Simulation summary

BiSr (space group Pm-3m) | DFT (LDA) | enthalpy of formation -0.82 eV atom⁻¹
H3NiTh (space group Pm-3m) | DFT-r2SCAN | enthalpy of formation -0.32 eV atom⁻¹
titanium oxyfluoride (space group Cc) | r²SCAN+rVV10 | enthalpy of formation -3.60 eV atom⁻¹
BrORb3 (space group Pm-3m) | r²SCAN+rVV10 | enthalpy of formation -1.46 eV atom⁻¹
BaPt2Ra3 (space group P-3m1) | DFT-r2SCAN | enthalpy of formation -0.66 eV atom⁻¹
SrAuN (space group Pnma) | r²SCAN+rVV10 | enthalpy of formation -0.49 eV atom⁻¹
ClIZr (space group P-6m2) | vdW-DF-cx | enthalpy of formation -1.35 eV atom⁻¹
HLiRh (space group P4/mmm) | vdW-DF-cx | enthalpy of formation -0.15 eV atom⁻¹
Bi3NiZr5 (space group P6_3/mcm) | r²SCAN+rVV10 | enthalpy of formation -0.54 eV atom⁻¹
Cs2LiO4V (space group Pmn2_1) | r²SCAN+rVV10 | enthalpy of formation -2.46 eV atom⁻¹
RaBa2Cl6 (space group P-62m) | r²SCAN+rVV10 | enthalpy of formation -3.00 eV atom⁻¹
AuLi3Te2 (space group Ibam) | DFT-HSE06 | enthalpy of formation -0.89 eV atom⁻¹
NaB3O5 (space group C2) | r²SCAN+rVV10 | enthalpy of formation -2.51 eV atom⁻¹ [lab value: Na2B6O10 (phase not stated): formation enthalpy = -1101.4 kcal/mol (298 K)]
Ca2INaO6 (space group R-3) | DFT-r2SCAN | enthalpy of formation -1.95 eV atom⁻¹
InTe2Zr (space group P-6m2) | DFT-r2SCAN | enthalpy of formation -0.71 eV atom⁻¹
Ba2Cu2K3 (space group P-6m2) | DFT-PBEsol | enthalpy of formation -0.01 eV atom⁻¹